Cu3SbSe4 [No. 215] by HSEsol → density of states within about 0.4 eV of the Fermi energy 0.194 states/eV per atom
In3GaAl2P6 [No. 6], neutral phosphorus vacancy defect (site 5 of 6), vs. pure elements, 24 atoms/cell by DFT (r2SCAN) → energy of formation 3.4 eV
YAl3O6 [No. 15], (100) face, 9.6 Å thin film by r2SCAN+D3(BJ)-ATM → E_vac − E_VBM 5.1 eV
Cs2BaCd2Te4 [No. 12] by PET-OMat-S (machine-learned potential) → minimum optical phonon frequency ω_min at the Γ point (imaginary modes negative) 30.86 1/cm
2H-SiC [P63mc], H substituting for Si, 1 in 24 by PBEsol+SOC → total magnetic moment per cell 1 μB, largest local spin magnetic moment μ_spin 0.300 μB, largest orbital moment magnitude on any atom 0.000 μB
pyrochlore Mn2Sb2O7, neutral oxygen vacancy defect (4-fold site), periodic cell with 44 atoms by hybrid DFT (HSE06) (remark: not the ground state) → total magnetic moment per cell 40 μB, largest local spin magnetic moment μ_spin 4.437 μB
Hf3S5Te [No. 157], neutral tellurium vacancy defect, vs. pure elements, 54 atoms/cell by PET-OMat-S+D3(BJ) (machine-learned potential) → energy of formation 2.3 eV
SrAsP2 [P-1] by RPA@r2SCAN → enthalpy of formation -0.7 eV per atom
Zr2TiSn2Se10 [No. 156], indium at the tin position (site 1 of 2), site fraction 1/6 by PET-OMat-S+D3(BJ) (machine-learned potential) → substitution energy E_sub 0.4 eV
Zr7C2N5 [P-1], P substituting for N (site 1 of 3), 1 in 10 by DFT-PBEsol → density of states within about 0.4 eV of the Fermi energy 0.301 states/eV per atom
spinel NiCo2S4, neutral nickel vacancy defect, vs. pure elements, 28 atoms/cell by r2SCAN-L (remark: doubtful: it includes the strain energy of another functional's geometry) → energy of formation 1.6 eV
ordered W0.2Mo0.8S1.6Se0.4 [No. 8], phosphorus at the sulfur position (site 4 of 8), site fraction 1/24 by DFT (r2SCAN) (remark: doubtful: it includes the strain energy of another functional's geometry) → substitution energy E_sub 1.8 eV
Rh5Ge3 [No. 55], (100) face, 13.5 Å thin film by DFT-PBEsol → surface energy γ 1.7 J/m^2
SnGe2STe2 [Pm] by DFT (r2SCAN) → calculated largest spacing between adjacent energy levels near the Fermi level 0.889 eV, calculated E_gap (HOMO-LUMO) 0.889 eV
AgAl4 [No. 139], (101) face, 11.4 Å thin film by mBEEF (remark: doubtful: it includes the strain energy of another functional's geometry) → surface energy γ 1.0 J/m^2
CrB-type SrGe, (001) face, 6.2 Å thin film by DFT (r2SCAN) → workfunction 3.0 eV
CrFeRh4Ga2 [P4/mmm], Ir substituting for Rh, 1 in 16 by MACE-MPA-0 (machine-learned potential) → substitution energy E_sub 0.3 eV
Au [No. 166] by SOGGA → density of states within about 0.4 eV of the Fermi energy 0.278 states/eV per atom
CdTaNbO6 [Cm] by hybrid DFT (HSE06) → calculated energy gap 5.0 eV
Cs4HF3 [No. 221] by DFT (r2SCAN) → unit cell dimension a 6.067 Å
Ta4Ti3C7 [No. 160], silver at the titanium position (site 3 of 3), dopant: Ag, 11.1% by DFT-PBEsol → density of states within about 0.4 eV of the Fermi energy 0.327 states/eV per atom
Hf3Ta2NbC6 [No. 2], neutral oxygen interstitial, vs. pure elements, 24 atoms/cell by DFT (r2SCAN) → energy of formation 1.8 eV
CdHgZnSe3 [Cm], (010) surface, 6.3 Å film by optB86b-vdW → EA 4.5 eV
Cs3BP2 [No. 15], tin at the phosphorus position, site fraction 1/8 by DFT (r2SCAN) → total magnetic moment per cell 1 μB, largest local spin magnetic moment μ_spin 0.264 μB